First-principles data

Within DD-r2SCAN, a V_O center in baddeleyite-type hafnium oxide (oxygen site having 4 hafnium neighbours, mean distance 2.20 Å, excess of spin-up over spin-down worth 1 μB at charge +1 and 0 μB at charge 0, charge +1 relaxed to a metastable form) (remark: the host also self-traps holes; such barriers missed their lab check, and real ones can be far lower) is found to have a Marcus barrier for hole capture in charge state 0 of 2.44 eV.
Within transition-state theory on rev-vdW-DF2//r2SCAN+rVV10 (no better than guessing on published processes), the initial uptake of bis(ethylcyclopentadienyl)ruthenium after the inhibitor 1,3-dimethylimidazol-2-ylidene (100 Pa; a full layer wherever it stays) on adsorbate-free Cu(111) against model SiOCH (methylated a-SiO₂, 2.8 Si-bound CH₃ and 1.4 OH per square nanometre) (precursor pressure of 10 Pa) (remark: this method missed its lab check on sticking probabilities; first steps on ideal surfaces, not a film's selectivity; one patch of a glass that a learned potential made; the limits are for a further step that takes 1 s or no time; the slab may have a lower form; this approach missed its lab check on selectivity; uptake on Cu(111) is rough; uptake on SiOCH may be too high) is found to have a lower limit of log10 of the uptake-rate ratio Cu(111)/SiOCH at 150 °C of -8.1 and an upper limit of the common logarithm of the uptake rate on Cu(111) divided by that on SiOCH, 150 °C of -5.2.
the aqueous cleavage of the Si-O bond of Si(CH=CH2)(OH)2-OSiH3 (a cluster model of a low-k film or a silane's monolayer) by H3PO4 (with 3 extra explicit water molecules and 1 M etchant, via an associative route) was studied in LC-ωPBE-D3(BJ)/SMD//B3LYP-D4 (remark: this method missed its lab check; the change with temperature is unreliable), where its log10(k_Eyring/s⁻¹) per bond at 80 °C with 1 mol/L etchant equals -1.0 and its log10(k_Eyring/s⁻¹) per bond at 160 °C with 1 mol/L etchant equals -0.6.
free-standing 1T-SnS₂ monolayer with O at the S site was studied in dielectric-dependent range-separated hybrid r2SCAN, where its charge state with the lowest formation energy at midgap E_F equals 0.00 e and its exclusively stable charge state equals 0.00 e.
the second intermediate in the aqueous cleavage of the Si-O bond of Si(OH)2F-OSiH3 (a cluster model of SiO2) by HF (no further explicit waters, etchant at 1 mol/L, associative path; at this point: adduct) was studied in ωB97M-V/SMD//B3LYP-D4, where its Si(central)–O(leaving) Wiberg index equals 0.32, its IAO-derived charge of the silicon center equals 2.00 e and its IAO charge q(O) of the leaving atom equals -0.82 e.
Within HSE06 hybrid DFT, As_ad on free-standing ML β-As (remark: depends on the cell's size; not checked against measurements) is found to have an E^f[X^0] with μ_As fixed at bulk elemental As of 1.49 eV and a formation energy when neutral (with As from the monolayer itself) of 1.52 eV.
Within r2SCAN molecular dynamics, the recoil ejection of HCl from the surface of α-cristobalite SiO2(101) with 4.9 single silanols per nm², then modified (added HCl: 3.7 per nm²) (kick along the outward normal to the group HCl as a whole, which has no covalent bonds to the surface and whose Cl is outermost, 1.63 nm² cell at 0 K, one trajectory after a recoil of 0.7592 eV) is found to have a magnetic moment enclosed by the atom-centred spheres of the HCl at a simulation time of 26.8 fs of 0.00 μ_B, a magnetic moment enclosed by the atom-centred spheres of the HCl at a simulation time of 55.3 fs of 0.00 μ_B, a magnetic moment enclosed by the atom-centred spheres of the HCl at a simulation time of 86.8 fs of 0.00 μ_B, a magnetic moment enclosed by the atom-centred spheres of the HCl at a simulation time of 124.3 fs of 0.00 μ_B, a magnetic moment enclosed by the atom-centred spheres of the HCl at a simulation time of 169.3 fs of 0.00 μ_B and a magnetic moment enclosed by the atom-centred spheres of the HCl at a simulation time of 221.8 fs of 0.00 μ_B.
Within PBE0-D3(BJ), gaseous HfEt2 is found to have a ΔE_ST (E_T − E_S) of 31.9 kJ/mol.
The etch step (*N)2(*NH)Si(OH) + HF(g) → (*N)2SiF(OH)···*NH2 (HF adding across the Si-N back bond (to *NH)) on β-Si₃N₄(0001) with a mixed termination of 6.0 NH₂ nm⁻² and 6.0 NH nm⁻² (1.50 nm² supercell) was studied in transition-state theory on rev-vdW-DF2//r2SCAN+rVV10 (remark: r2SCAN+rVV10 missed its lab check on barriers; a higher saddle may lie on the way), where its decadic logarithm of the barrier-crossing frequency per vacant site in s⁻¹ from the gas at 1 Torr and 250 °C equals -4.0, its decadic logarithm of the barrier-crossing frequency per vacant site in s⁻¹ from the gas at 1 Torr and 600 °C equals -1.4, its common logarithm of the rate coefficient in s⁻¹ for crossing the barrier from the adsorbed state at 25 °C equals -10.0, its common logarithm of the rate coefficient in s⁻¹ for crossing the barrier from the adsorbed state at 250 °C equals -0.5 and its common logarithm of the rate coefficient in s⁻¹ for crossing the barrier from the adsorbed state at 600 °C equals 4.5.
Within PBE0-D3(BJ), the gas-phase reaction [ZnH(NEtMe)]2 → 2 ZnH(NEtMe) (remark: not checked against measurements) is found to have a dissociation enthalpy ΔH at 298 K of 137.9 kJ/mol and an entropy of reaction at 298 K and 1 bar of 202 J/(mol K).
the unimolecular decomposition of CHF₂CF₂CHF₂(g) to CHF₂CFCHF₂(g) and F(g) (parent molecule: 1,1,2,2,3,3-hexafluoropropane) was studied in r2SCAN-D4//ωB97X-D3(BJ) (remark: not checked against measurements), where its BDE at 0 K equals 4.85 eV.
Within rev-vdW-DF2, AlH(CH₃)₂* on Al/Ni-terminated NiAl(110) precovered with 8.5 CO/nm² (0.94 nm² surface supercell) (remark: this method missed its lab check on clean surfaces) is found to have an E_ad (negative = bound) of -0.89 eV.
Within optB88-vdW//rev-vdW-DF2, hydrogen abstraction from NH₃* by hfac* yielding NH₂* and Hhfac* on the (111) face of iridium (Hhfac: hexafluoroacetylacetone (enol), hfac: hexafluoroacetylacetonate) (remark: not checked against measurements) is found to have a Δ_rE for separately adsorbed species of 0.32 eV.
Within r2SCAN meta-GGA, Ta-doped polar orthorhombic (Pca2_1) HfO₂ with Ta on 12.5% of the cation sites and compensating vacancies on 3.12% of the cation sites (zero stress, single Hf₂₇Ta₄O₆₄ SQS, single domain, axis 1 ∥ long axis, axis 3 ∥ P (fluorite reference)) (remark: not checked against measurements) is found to have a piezoelectric coefficient e33 of -1.37 C m⁻², a piezoelectric coefficient e31 of -2.33 C m⁻², a piezoelectric coefficient e32 of -1.83 C m⁻², a piezoelectric coefficient e15 of -0.29 C m⁻² and a piezoelectric coefficient e24 of 0.46 C m⁻².
A Feᵢ center in ordered Hf₀.₅Zr₀.₅O₂ (P1̄, #2) (alloy with an ordered atomic arrangement) was studied in r2SCAN with HSE06 band edges (remark: a lower state may be missing), where its zero-phonon transition energy for hole capture by the q = +1 defect equals 3.19 eV, its structural relaxation energy after a defect of charge +1 captures a hole equals 1.50 eV and its PL band width W(300 K) for hole capture by the +1 state equals 0.74 eV.
An O atom (bonded to 3 Ga at 1.82 to 2.04 Å) in amorphous Ga2O3 (defect-free, quenched sample 1) was studied in HSE06 on r2SCAN geometries (remark: such values missed their lab check; a learned potential made the glass), where its nuclear quadrupole coupling constant C_Q of ¹⁷O equals 4.91 MHz.
Within r2SCAN meta-GGA, a Zn atom (neighbours O at 1.92, 2.00, 2.08 and 2.20 Å; H at 1.87 Å; nearest metal Zn at 2.60 Å; 1.87 Å from the defect) at an O vacancy holding one H (charge 0; as H on metal; the missing O was bonded to 2 In and 2 Zn; nearest metals Zn at 1.9 Å, Zn at 2.1 Å, In at 2.1 Å, In at 2.3 Å and In at 3.7 Å) in amorphous In-Ga-Zn oxide (In:Ga:Zn = 5:1:6) (remark: not checked against measurements; a learned potential made the glass; the isotropic part lacks core polarization; this form is never the stable one in HSE06) is found to have a Fermi contact term a_iso for ⁶⁷Zn of 21.0 MHz, a zinc-67 principal hyperfine parameter A of smallest magnitude of 14.6 MHz, a ⁶⁷Zn hyperfine tensor eigenvalue of second-largest magnitude of 20.5 MHz and a ⁶⁷Zn HFC tensor principal value of greatest magnitude of 27.9 MHz.
Within PBE0-D3(BJ), the gas-phase reaction Zr(OMe)4(NHMe2) → Zr(OMe)4 + HNMe2 is found to have a r(Zr-N), leaving ligand, reactant geometry of 2.467 Å, a cumulative Wiberg-Mayer bond order of the leaving ligand to the remaining fragment of 0.26, a relaxed force constant of the dissociating bond of 73 N/m, a Q_Bader(L), L = leaving ligand, reactant geometry of 0.06 e and a ΔE_elec for dissociation into unrelaxed fragments of 109 kJ/mol.
the reaction RuCl4* + Si* → RuCl3* + SiCl* on Ru/Si-terminated CsCl-type RuSi(110) was studied in rev-vdW-DF2 (remark: this method puts whole depositions too far uphill), where its Δ_rE for separately adsorbed species equals -0.69 eV.
An In atom (bonded to 5 O; to 4 O without the defect; 3.96 Å from the defect) at an O vacancy (charge +2; the missing O was bonded to 1 In and 3 Zn; nearest metals Zn at 1.9 Å, Zn at 2.1 Å, In at 2.6 Å, Zn at 2.9 Å and Ga at 3.3 Å) in amorphous InGaZnO₄ cooled from the melt at 270 K/ps was studied in LAK on r2SCAN geometries (remark: such values missed their lab check, which had only other elements; a learned potential made the glass; includes a lasting rearrangement of the glass), where its ¹¹⁵In NMR quadrupolar coupling parameter C_Q equals -317 MHz.
Within HSE06 hybrid DFT, the (Ga_Si + B_Si) complex in silicon-I (most favourable atomic arrangement for each defect charge) is found to have a lowest of the three principal elastic dipole components, charge -1, Fermi level pinned to the VBM (positive = lattice dilation) of -11.2 eV, a median eigenvalue of P_ij for q = -1 and E_F = E_v (positive = lattice expansion) of -6.1 eV and a P_max(q = -1, E_F = E_VBM), largest eigenvalue of the elastic dipole tensor (positive = expansion) of -6.1 eV.
Ru interstitial in a-Hf₂Si₂O₅N₂ (charge state 0, averaged over cells) was studied in r2SCAN+rVV10 on r2SCAN geometries (remark: not checked against measurements; a learned potential made the glass; an electronic state is unsure), where its E_m for migration 10 Å away from the lowest-energy site equals 2.66 eV.
Within RPBE//rev-vdW-DF2, AlHCl₂* on Al/Ir-terminated IrAl(110) (remark: the same calculation in rev-vdW-DF2 missed its lab check on binding energies; a bond is so stretched that an adsorbate may be little more than its pieces) is found to have a G_ads (harmonic), 10 Pa, 200 °C of -1.03 eV, a G_ads (harmonic), 10 Pa, 300 °C of -0.78 eV and a G_ads (harmonic), 10 Pa, 400 °C of -0.53 eV.
Within r2SCAN ΔSCF on r2SCAN+rVV10 geometries, a C atom (bonded to 2 H, O and C; one of 4 alike) of intact adsorbed Si(OEt)4 on bare Ru(0001) surface (areal coverage of 0.99 per square nanometer) (remark: not checked against measurements; the hole is probably overscreened in this small cell) is found to have a core-level C 1s binding-energy shift (relative to C bonded to 2 H, O and C in gaseous Si(OEt)4, after adding the adsorbate-free surface's work function) of -0.09 eV and a final-state (screening) part of the C 1s shift (relative to C bonded to 2 H, O and C in gaseous Si(OEt)4, after adding the adsorbate-free surface's work function) of -2.36 eV.
Within harmonic transition-state theory on RPBE//rev-vdW-DF2, the reaction Ti(CH3C(CH3)O)* → Ti* + CH3C(CH3)O* on Si-terminated C49-TiSi2(021) (axes a < c < b) (remark: the saddle has no imaginary mode on a rigid slab) is found to have a log10(k_f/s⁻¹) at 200 °C of -1.5, a log10(k_f/s⁻¹) at 300 °C of 0.9 and a log10(k_f/s⁻¹) at 400 °C of 2.6.
Within PBE0-D3(BJ)//ωB97X-D3(BJ), gaseous ZnEtF (name: ethylfluorozinc) (remark: not checked against measurements; the ion is at best metastable; a dipole-bound anion wouldn't show in this basis) is found to have an EA_ad of 0.03 eV.
Within scalar-relativistic r2SCAN, an isolated system of one neutral calcium atom and one neutral tantalum atom (spin-polarized (unrestricted), lowest state found) is found to have an expectation value of S² at a separation of 1.3 Å of 3.76, an expectation value of S² at a separation of 1.4 Å of 3.77, an expectation value of S² at a separation of 1.5 Å of 3.78, an expectation value of S² at a separation of 1.6 Å of 3.79, an expectation value of S² at a separation of 1.8 Å of 8.80 and an expectation value of S² at a separation of 2 Å of 8.87.
Within r2SCAN + defect scattering theory, a Cᵢ center in WSi₂ (tungsten disilicide) (I4/mmm, #139) (remark: not checked against measurements; only the initial slope, as a whole at.% may add far less; may not be converged with the cell's size; another form has nearly the same energy) is found to have an average residual resistivity per at.% over crystal directions, dilute limit of 59.1 μΩ cm per at.%, a dilute-limit defect resistivity per at.% for current along a of 62.2 μΩ cm per at.% and a c-axis residual resistivity per atomic percent in the dilute limit of 52.8 μΩ cm per at.%.
Ga/Ta co-substituted Pca2₁ Hf₀.₅Zr₀.₅O₂ (Ga on 6.25% of cation sites, Ta on 6.25% of cation sites) (zero external stress, random alloy modelled by one Hf₁₄Zr₁₄Ga₂Ta₂O₆₄ SQS) was studied in DFT (PBEsol), where its mean strain-clamped static permittivity, electronic plus ionic equals 25.0, its static dielectric constant along the long a axis at fixed strain equals 21.2, its static dielectric tensor component ε_22 at constant strain equals 27.8 and its clamped static relative permittivity along the polar axis c equals 26.0.
Within rev-vdW-DF2//r2SCAN+rVV10, the reaction MoCl5 → MoCl4* + Cl* at a full inhibitor layer of isopropanol (bound by iPrOH → C3H7O* + ½ H2; 4.0 per nm²), less one molecule per cell, on pristine W(110) (1.48 nm² surface unit cell) (remark: not checked against measurements; from a constrained structure, not a true saddle; the inhibitors move aside, over an unknown barrier) is found to have an energy of the transition state with respect to the separated reactants of -5.20 eV and a change in transition-state energy due to the inhibitor (inhibited − uninhibited, most favorable site on each) of 0.94 eV.
ferroelectric orthorhombic (Pca2_1) Hf₀.₅Zr₀.₅O₂ with 3.12% uncompensated oxygen vacancies (per O site) ((111) film, ε_xx = ε_yy = +2%, single SQS cell (Hf₁₆Zr₁₆O₆₂)) was studied in r2SCAN+rVV10 (remark: not checked against measurements), where its unit-cell edge length a equals 5.296 Å, its b-axis lattice constant equals 5.086 Å and its c-axis lattice parameter equals 5.077 Å.
Within HSE06 (relaxed in HSE06), interstitial H in non-crystalline In-Ga oxide of metal ratio In:Ga = 1:1 (E_F = E_CBM, μ = ½E(H₂)) (remark: a learned potential made the glass; not checked against measurements; some of its traps are shallow in r2SCAN, and may ionise in a larger cell) is found to have a site-to-site standard deviation of the formation energy in charge state -1 of 0.40 eV.